First-principles data

1. Si–C bond-breaking reaction of Si(OH)3-CH2Si(OH)3 (a cluster modeling SiC or SiCO) with HF2⁻ in water, with 3 extra explicit water molecules and 1 M etchant, via an associative route: ωB97M-V/C-PCM//B3LYP-D4 (remark: this method missed its lab check) Gibbs free energy of association of the separated reactants into the reactant complex at 25 °C 3.8 kJ mol⁻¹, relative Gibbs energy of TS1 (Si-F formation, 25 °C, separated reactants taken as zero) 53.9 kJ mol⁻¹, free energy of the adduct intermediate relative to the isolated reactants at 25 °C 30.5 kJ mol⁻¹, free energy of the second transition state (Si–C bond breaking and hydrogen transfer) relative to the isolated reactants at 25 °C 139.1 kJ mol⁻¹, G(product complex) − G(separated reactants) at 25 °C -97.4 kJ mol⁻¹
2. the aqueous cleavage of the Si-O bond of Si(OH)3-OTi(OH)3 (a cluster model of a silicate of Ti) by acid hydrolysis with H3O⁺, 3 further explicit waters, etchant at 1 mol/L, associative path: ωB97M-V/SMD//B3LYP-D4 (remark: this method missed its lab check; includes the metal's uptake of water; the metal may hold too few waters; forms with a further bridge, which can be much lower, were left out) Gibbs free energy of association of the separated reactants into the reactant complex at 25 °C -8.8 kJ mol⁻¹, ΔG‡(TS1) vs. separated reactants (Si–O formation + H transfer, 25 °C) 44.8 kJ mol⁻¹, free energy of the adduct intermediate relative to the isolated reactants at 25 °C 34.9 kJ mol⁻¹, ΔG of TS2 vs. separated reactants (Si–O cleavage, 25 °C) 40.1 kJ mol⁻¹, G(product complex) − G(separated reactants) at 25 °C 11.6 kJ mol⁻¹
3. the aqueous cleavage of the Si-O bond of SiF-O at a corner of the prism Si6O9, on the edge between its two triangles, whose other corners bear H (a cluster model of SiO2) by water, 3 further explicit waters, in pure water, associative path: r2SCAN-D4/SMD//B3LYP-D4 (remark: this method missed its lab check) Gibbs free energy of association of the separated reactants into the reactant complex at 25 °C 19.0 kJ mol⁻¹, relative Gibbs energy of TS1 (Si-O formation, 25 °C, separated reactants taken as zero) 36.9 kJ mol⁻¹, G_rel of the 1st intermediate (adduct, T = 25 °C, referenced to separated reactants) 28.2 kJ mol⁻¹, G_rel of the 2nd TS (H transfer, 25 °C, reference: reactants at infinite separation) 42.3 kJ mol⁻¹, relative Gibbs energy of the adduct INT2 (25 °C, separated reactants as zero) 32.3 kJ mol⁻¹, Gibbs free energy change at 25 °C from the separated reactants to the third transition state (2 H transfers) 52.6 kJ mol⁻¹
4. splitting of Si(CH3)(OH)2–OSiH3 (a cluster mimicking low-k organosilica) at the Si–O bond by H3PO4 under aqueous conditions, no additional explicit waters, 1 M etchant, direct pathway without adduct formation: PBE0-D3(BJ)/SMD//B3LYP-D4 (remark: this method missed its lab check) Gibbs free energy of association of the separated reactants into the reactant complex at 25 °C 3.0 kJ mol⁻¹, Gibbs energy of the transition state relative to the separated reactants (Si-O forming, Si-O breaking and H transfer, 25 °C) 97.5 kJ mol⁻¹, G(product complex) − G(separated reactants) at 25 °C 12.2 kJ mol⁻¹
5. reaction of H3O⁺(aq) with the SiO2 model cluster SiF3-OSiH3 that hydrolyzes the Si–O bond, with 6 extra explicit water molecules and 1 M etchant, via an associative route: LC-ωPBE-D3(BJ)/SMD//B3LYP-D4 (remark: this method missed its lab check; probably too high, as the hydronium must stay beside the bond) Gibbs free energy of association of the separated reactants into the reactant complex at 25 °C 31.2 kJ mol⁻¹, relative Gibbs energy of TS1 (Si-O formation, 25 °C, separated reactants taken as zero) 38.0 kJ mol⁻¹, G_rel of the 1st intermediate (adduct, T = 25 °C, referenced to separated reactants) 24.2 kJ mol⁻¹, relative Gibbs energy of the adduct INT2 (25 °C, separated reactants as zero) 21.3 kJ mol⁻¹, free energy of the H-transfer transition state TS3 relative to the isolated reactants at 25 °C 37.1 kJ mol⁻¹, relative Gibbs energy of intermediate 3 (adduct, 25 °C, separated reactants = 0) 38.2 kJ mol⁻¹
6. the aqueous oxidation of the Ge-H bond of Ge(SiH3)2(OH)-H (a cluster model of SiGe) by HO2⁻, 3 further explicit waters, etchant at 1 mol/L, one-step oxidation: r2SCAN-D4/SMD//B3LYP-D4 (remark: this method missed its lab check) Gibbs free energy of association of the separated reactants into the reactant complex at 25 °C 17.7 kJ mol⁻¹, ΔG‡ relative to separated reactants for Ge-O bond formation, H-O bond formation, Ge-H bond breaking, O-O bond breaking and H transfer, 25 °C 62.3 kJ mol⁻¹, G(product complex) − G(separated reactants) at 25 °C -362.3 kJ mol⁻¹
7. the aqueous cleavage of the Si-C bond of Si(OH)3-CH3 (a cluster model of a low-k organosilicate) by acid hydrolysis with H3O⁺, 1 further explicit water, etchant at 1 mol/L, dissociative path: LC-ωPBE-D3(BJ)/SMD//B3LYP-D4 (remark: this method missed its lab check; with so few waters the separated reactants lie too high, so the etchant seems too reactive) Gibbs free energy of association of the separated reactants into the reactant complex at 25 °C 20.3 kJ mol⁻¹, Gibbs energy of the first transition state relative to the separated reactants (Si-C breaks and H transfer, 25 °C) 160.2 kJ/mol, Gibbs energy of the first intermediate relative to the separated reactants (with the bond broken and nothing in its place, 25 °C) 140.0 kJ/mol, free-energy change at 25 °C from the separated reactants to the second intermediate (in which the bond is broken and the site left vacant) 146.9 kJ mol⁻¹, G(product complex) − G(separated reactants) at 25 °C -39.2 kJ mol⁻¹
8. aqueous oxidation of the Si-B bond of SiH2(OH)-BH3⁻ (a cluster model of boron-doped silicon) by H2O2 with F⁻, extra explicit H2O: 3, etchant: 1 M and preassociated, oxidation: single-step: r2SCAN-D4/SMD//B3LYP-D4 (remark: this method missed its lab check; continuum solvation is poor at so high a charge) Gibbs free energy of association of the separated reactants into the reactant complex at 25 °C 17.4 kJ mol⁻¹, TS free energy vs. isolated reactants (Si-O and B-O made, Si-B and O-O broken, with H transfer) at 25 °C 96.6 kJ mol⁻¹, G(product complex) − G(separated reactants) at 25 °C -459.9 kJ mol⁻¹
9. SiH(OH)-Si bond along an edge of a ten-atom silicon cage with H caps, as on Si(100), under aqueous H2O2/HCl oxidation, microsolvated by 3 additional waters, 1 M etchant with its components preassociated, oxidation via a stepwise route: LC-ωPBE-D3(BJ)/SMD//B3LYP-D4 (remark: this method missed its lab check) Gibbs free energy of association of the separated reactants into the reactant complex at 25 °C 19.5 kJ mol⁻¹, free energy of the adduct intermediate relative to the isolated reactants at 25 °C 46.6 kJ mol⁻¹, ΔG(isolated reactants → TS2) at 25 °C (Si-O formation, Si-Si and O-O cleavage and 2 H transfers in TS2) 113.7 kJ mol⁻¹, G(product complex) − G(separated reactants) at 25 °C -485.0 kJ mol⁻¹
10. the aqueous cleavage of the B-O bond of B(OH)F-OSi(OH)3 (a cluster model of borosilicate glass) by HF with H3O⁺, 3 further explicit waters, etchant at 1 mol/L, its parts already together, associative path: LC-ωPBE-D3(BJ)/SMD//B3LYP-D4 (remark: this method missed its lab check) Gibbs free energy of association of the separated reactants into the reactant complex at 25 °C 20.5 kJ mol⁻¹
11. scission of the Si-N bond of Si(NH2)2(OH)-NHSiH3 (a Si3N4 model cluster) by OH⁻ in aqueous solution, with 4 extra explicit water molecules and 1 M etchant, via an associative route: ωB97M-V/SMD//B3LYP-D4 (remark: this method missed its lab check) Gibbs free energy of association of the separated reactants into the reactant complex at 25 °C -4.9 kJ mol⁻¹, relative Gibbs energy of TS1 (Si-O formation, 25 °C, separated reactants taken as zero) 50.7 kJ mol⁻¹, G_rel of the 1st intermediate (adduct, T = 25 °C, referenced to separated reactants) 20.0 kJ mol⁻¹, G_rel of the 2nd TS (H transfer, 25 °C, reference: reactants at infinite separation) 36.8 kJ mol⁻¹, relative Gibbs energy of the adduct INT2 (25 °C, separated reactants as zero) 2.2 kJ mol⁻¹, relative Gibbs energy of intermediate 3 (adduct, 25 °C, separated reactants = 0) 47.1 kJ mol⁻¹
12. the aqueous cleavage of the Sn-O bond of Sn(OH)2F-OSn(OH)3 (a cluster model of SnO2) by H2O2 (keeping its O-O bond), 3 further explicit waters, etchant at 1 mol/L, a path on which the metal first binds the new group: ωB97M-V/SMD//B3LYP-D4 (remark: this method missed its lab check; includes the metal's uptake of water; the metal may hold too few waters; forms with a further bridge, which can be much lower, were left out) Gibbs free energy of association of the separated reactants into the reactant complex at 25 °C -86.8 kJ mol⁻¹, relative Gibbs energy of TS1 (Sn-O formation, 25 °C, separated reactants taken as zero) -71.1 kJ mol⁻¹, ΔG for forming the first intermediate, with the bond unbroken and a new non-water ligand on the metal, from the separate reactants at 25 °C -97.7 kJ mol⁻¹, G_rel of the 2nd TS (H transfer, 25 °C, reference: reactants at infinite separation) -72.9 kJ mol⁻¹, G(INT2) − G(separated reactants) at 25 °C (bond intact, new non-aqua ligand on the metal) -102.5 kJ mol⁻¹, G_rel of the 3rd TS (Sn–O bond scission with H transfer, T = 25 °C, zero at isolated reactants) -52.1 kJ mol⁻¹
13. hydrolytic Si–O bond scission by water alone in aqueous SiF3-OHf(OH)3 (a molecular model of hafnium silicate), microsolvated by 3 additional waters, in pure water, associative channel: ωB97M-V/SMD//B3LYP-D4 (remark: this method missed its lab check; includes the metal's uptake of water; the metal may hold too few waters; forms with a further bridge, which can be much lower, were left out) Gibbs free energy of association of the separated reactants into the reactant complex at 25 °C -50.9 kJ mol⁻¹, ΔG‡(TS1) vs. separated reactants (Si–O formation + H transfer, 25 °C) -26.1 kJ mol⁻¹, G_rel of the 1st intermediate (adduct, T = 25 °C, referenced to separated reactants) -57.2 kJ mol⁻¹, G_rel of the 2nd TS (2 H transfers, T = 25 °C, zero at isolated reactants) -14.0 kJ mol⁻¹, relative Gibbs energy of the adduct INT2 (25 °C, separated reactants as zero) -37.2 kJ mol⁻¹, ΔG(TS3, Si–O formation) vs. separated reactants at 25 °C -19.0 kJ mol⁻¹
14. oxalic-acid-induced rupture of the Sn-O linkage in the Sn(OH)3-OSn(OH)3 cluster (a model of SnO2) in aqueous solution, microsolvated by 3 extra waters, 1 mol/L etchant, metal binds the entering ligand first: r2SCAN-D4/SMD//B3LYP-D4 (remark: this method missed its lab check; includes the metal's uptake of water; the metal may hold too few waters; forms with a further bridge, which can be much lower, were left out) Gibbs free energy of association of the separated reactants into the reactant complex at 25 °C -90.7 kJ mol⁻¹, relative Gibbs energy of TS1 (Sn-O formation, 25 °C, separated reactants taken as zero) -91.8 kJ mol⁻¹, ΔG for forming the first intermediate, with the bond unbroken and a new non-water ligand on the metal, from the separate reactants at 25 °C -119.0 kJ mol⁻¹, free energy of the second transition state (formation of the Sn–O bond) relative to the isolated reactants at 25 °C -93.7 kJ mol⁻¹, G(INT2) − G(separated reactants) at 25 °C (bond intact, new non-aqua ligand on the metal) -165.3 kJ mol⁻¹, G(product complex) − G(separated reactants) at 25 °C -137.4 kJ mol⁻¹
15. aqueous Ge–O cleavage reaction between F⁻ and Ge(OH)3-OSiH3 (a molecular model of the oxide of SiGe), microsolvated with 1 extra H2O, 1 mol·L⁻¹ etchant, associative (via adduct): DLPNO-CCSD(T)/CBS//B3LYP-D4 plus ωB97M-V/SMD solvation (remark: this method missed its lab check; with so few waters the separated reactants lie too high, so the etchant seems too reactive) Gibbs free energy of association of the separated reactants into the reactant complex at 25 °C -11.8 kJ mol⁻¹, relative Gibbs energy of TS1 (Ge-F formation, 25 °C, separated reactants taken as zero) -2.1 kJ mol⁻¹, free energy of the adduct intermediate relative to the isolated reactants at 25 °C -30.3 kJ mol⁻¹, ΔG of TS2 vs. separated reactants (Ge–O cleavage, 25 °C) 22.1 kJ mol⁻¹, G(product complex) − G(separated reactants) at 25 °C -14.9 kJ mol⁻¹
16. rupture of the Si–N linkage of Si(NHSiH3)(NH2)2–NH2 (a molecular model of silicon nitride) by H3PO4 and H3O⁺ acting together in water, 3 additional explicit water molecules, 1 M preassociated etchant, associative pathway: ωB97M-V/SMD//B3LYP-D4 (remark: this method missed its lab check) Gibbs free energy of association of the separated reactants into the reactant complex at 25 °C -35.9 kJ mol⁻¹, relative Gibbs energy of TS1 (Si-O formation, 25 °C, separated reactants taken as zero) -23.9 kJ mol⁻¹, G_rel of the 1st intermediate (adduct, T = 25 °C, referenced to separated reactants) -94.0 kJ mol⁻¹, relative Gibbs energy of the adduct INT2 (25 °C, separated reactants as zero) -94.5 kJ mol⁻¹, ΔG of TS2 vs. separated reactants (Si–N cleavage, 25 °C) -62.8 kJ mol⁻¹, G(product complex) − G(separated reactants) at 25 °C -161.8 kJ mol⁻¹